Simulation summary

| crystal | system | functional | remark | result |
|---|---|---|---|---|
| uncovered Rh(111) surface | reaction CCTBA → CO* + C11H10Co2O5* (dissociative adsorption), in-plane supercell area 0.99 nm² | r²SCAN+rVV10 | this method missed its lab check on barriers; r2SCAN+rVV10's magnetism here may be an artefact | activation energy from the adsorbed state 0.09 eV; apparent barrier referenced to separated reactants -4.87 eV |
| P diffusion along the coincidence interface of Cu(111) with N-terminated TiN(111) | matched at 4:3 surface cells, rotated by 30°, TiN strained by -2.4% and -2.4% | r2SCAN | this method missed its lab check; an idealized interface | Arrhenius activation energy for diffusion along [-101], including any point-defect formation term 1.59 eV; Arrhenius activation energy for diffusion along [1-21], including any point-defect formation term 1.59 eV; minimum activation energy over directions, referenced to bulk diffusion 0.09 eV; activation energy in the easiest direction minus the bulk value, plus the segregation energy -0.13 eV |